Simulation summary

Q: What does DFT-r2SCAN give for NdIr₃Si₂ [Imma]?
A: The ρ is 13.15 g/cm^3, the formation energy with respect to competing phases is -16 meV atom⁻¹ and the density of states at the Fermi level is 0.21 per eV per atom.

Q: What does optB86b-vdW give for BiInSe3 [R-3m]?
A: The ρ is 6.83 g/cm^3 and the formation energy with respect to competing phases is 0 meV atom⁻¹.

Q: What does DFT-r2SCAN give for Mg₃ZnS₄ [Pmn2₁]?
A: The ρ is 2.53 g/cm^3, the formation energy with respect to competing phases is 26 meV atom⁻¹ and the energy of cohesion is 3.78 eV/atom.

Q: What does DFT-r2SCAN give for Mg₂GeO₄ [Imma]?
A: The ρ is 4.29 g/cm^3 and the energy of cohesion is 5.23 eV/atom.
When Mg2GeO4 (orthorhombic, Pnma) is measured, the density is 4.02 g/cm³.

Task: estimate the DFT-r2SCAN result for K₂Sn₂O₃ [I2₁3].
Answer: ρ 4.13 g/cm^3, formation energy with respect to competing phases -54 meV atom⁻¹ and energy of cohesion 3.98 eV/atom
Experimentally, K2Sn2O3 (rhombohedral, R-3m) has a density of 3.98 g/cm³.

Q: What does r2SCAN+rVV10 give for Ca₃Hg₂ [P4/mbm]?
A: The ρ is 5.85 g/cm^3, the formation energy with respect to competing phases is 2 meV atom⁻¹, the energy of cohesion is 2.14 eV/atom and the density of states at the Fermi level is 0.72 per eV per atom.

Task: estimate the DFT-r2SCAN result for BaMg3O4 [Pm-3m].
Answer: ρ 4.19 g/cm^3, formation energy with respect to competing phases 712 meV atom⁻¹ and energy of cohesion 4.52 eV/atom

Q: What does DFT-r2SCAN give for Sc₄HfN₅ [I4/m]?
A: The ρ is 6.26 g/cm^3, the formation energy with respect to competing phases is -1 meV atom⁻¹, the energy of cohesion is 6.84 eV/atom and the density of states at the Fermi level is 0.14 per eV per atom.

Q: What does r2SCAN+rVV10 give for ZnNb₁₂Se₁₆ [P1̄]?
A: The ρ is 6.70 g/cm^3, the formation energy with respect to competing phases is 39 meV atom⁻¹, the energy of cohesion is 5.31 eV/atom and the density of states at the Fermi level is 0.44 per eV per atom.

Q: What does DFT-r2SCAN give for Ag₂AlBO₄ [I4̄]?
A: The ρ is 6.07 g/cm^3, the formation energy with respect to competing phases is 71 meV atom⁻¹ and the energy of cohesion is 5.22 eV/atom.

Q: What does DFT-r2SCAN give for MgZrN2 [I41/amd]?
A: The ρ is 5.22 g/cm^3, the formation energy with respect to competing phases is -112 meV atom⁻¹ and the energy of cohesion is 5.85 eV/atom.

Task: estimate the DFT-r2SCAN result for CaRh₃B₂ [P6/mmm].
Answer: ρ 7.88 g/cm^3, formation energy with respect to competing phases -10 meV atom⁻¹, energy of cohesion 5.82 eV/atom and density of states at the Fermi level 0.18 per eV per atom

Q: What does DFT-r2SCAN give for alpha-BaZr(PO₄)₂?
A: The ρ is 3.86 g/cm^3, the formation energy with respect to competing phases is -14 meV atom⁻¹ and the energy of cohesion is 6.16 eV/atom.

Q: What does DFT-r2SCAN give for La₂(CN₂)₃ [C2/m]?
A: The ρ is 4.00 g/cm^3, the formation energy with respect to competing phases is -335 meV atom⁻¹ and the energy of cohesion is 6.33 eV/atom.

Q: What does r2SCAN+rVV10 give for V₃Si₂O₈ [Cmce]?
A: The ρ is 4.34 g/cm^3, the formation energy with respect to competing phases is 9 meV atom⁻¹ and the energy of cohesion is 6.44 eV/atom.

Q: What does r2SCAN+rVV10 give for CaSn2P2 [P63/mmc]?
A: The ρ is 3.93 g/cm^3, the formation energy with respect to competing phases is 58 meV atom⁻¹ and the energy of cohesion is 3.80 eV/atom.